Calculated properties

compound; system; theory; result
the first transition state in the aqueous cleavage of the Ta-N bond of TaO(OH)2-NHTaO(OH)2 (a cluster model of the oxidised surface of a nitride of Ta) by F⁻; "3 further explicit waters, etchant at 1 mol/L, a path on which the metal first binds the new group; at this point: Ta-F forms"; B3LYP-D4/C-PCM; "Ta–N_LG distance (LG: leaving group) 2.243 Å; imaginary frequency magnitude 86 cm-1; bond-forming Ta–F distance 2.818 Å; forming bond–leaving group bond angle 89 °"
first intermediate in the aqueous cleavage of the Ta-N bond of TaO(OH)2-NHTaO(OH)2 (a cluster model of the oxidised surface of a nitride of Ta) by HF2⁻; "3 further explicit waters, etchant at 1 mol/L, a path on which the metal first binds the new group; at this point: with the bond whole and a new group other than water on the metal"; B3LYP-D4/C-PCM; "Ta–N_LG distance (LG: leaving group) 2.260 Å; Ta–F bond distance (new bond) 2.008 Å; angle between the newly bound group and the leaving group at the reaction center 78 °"
product complex of the gas-phase protolysis Ta((CH3)3CN)(N(CH3)2)3 + CH3OH → Ta((CH3)3CN)(N(CH3)2)2(CH3O) + HN(CH3)2; singlet; ωB97X-D3(BJ); "length of the Ta–N bond that is cleaved in the reaction 2.40 Å; MBO of the Ta–N bond that breaks in the reaction 0.34; length of the H–O bond that is cleaved in the reaction 2.50 Å; MBO of the H–O bond that breaks in the reaction 0.00; tantalum–oxygen distance for the bond that the reaction forms 1.99 Å; Ta-O Mayer bond order (bond formed by the reaction) 0.91"